Calculated properties

compound  space group  case  functional  remark  result
Re4Fe2PtNi3  P4mm, #99  -  PBEsol+DMFT  -  largest paramagnetic-state d-shell local moment at long times 1.676 Bohr magnetons; max. d-shell μ_inst 2.211 Bohr magnetons
alpha-MnMoO4-type chromium vanadate  -  at p = 3 GPa  PBEsol+DMFT  -  largest paramagnetic-state d-shell local moment at long times 2.858 Bohr magnetons; max. d-shell μ_inst 3.022 Bohr magnetons
Zr6FeAl2  P-62m  -  PBEsol+DMFT  -  largest paramagnetic-state d-shell local moment at long times 0.186 Bohr magnetons; max. d-shell μ_inst 1.766 Bohr magnetons; quasiparticle mass renormalisation 1.048
HfFeBC  P4/nmm, #129  +4.5% (001) biaxial strain  PBEsol+DMFT  not the ground state  largest paramagnetic-state d-shell local moment at long times 0.882 Bohr magnetons; max. d-shell μ_inst 1.916 Bohr magnetons; quasiparticle mass renormalisation 2.107
TiTaCo4Ni2  Pmm2, #25  -  PBEsol+DMFT  -  largest paramagnetic-state d-shell local moment at long times 0.345 Bohr magnetons; max. d-shell μ_inst 1.605 Bohr magnetons; quasiparticle mass renormalisation 1.536
2H-NbSe2  P63/mmc  -  PBEsol+DMFT  -  largest paramagnetic-state d-shell local moment at long times 0.286 Bohr magnetons; max. d-shell μ_inst 1.713 Bohr magnetons; quasiparticle mass renormalisation 1.210
LiNi2  Pnma, #62  constrained to the MgNi2 lattice  PBEsol+DMFT  -  largest paramagnetic-state d-shell local moment at long times 0.374 Bohr magnetons; max. d-shell μ_inst 1.012 Bohr magnetons; quasiparticle mass renormalisation 2.773
Ir8FeCo  Cmmm, #65  -  PBEsol+DMFT  -  largest paramagnetic-state d-shell local moment at long times 2.039 Bohr magnetons; max. d-shell μ_inst 2.486 Bohr magnetons